Simulation summary

Crystal	Space group	Functional	Remark	Result
HgInSbSe	R3m	PET-OMAD-S (machine-learned potential)	without LO-TO splitting	highest-frequency Γ mode without LO–TO splitting 191 cm⁻¹
ZnHg3Se4	P-43m	GGA-PBEsol	-	V/N 27.2 Å³ per atom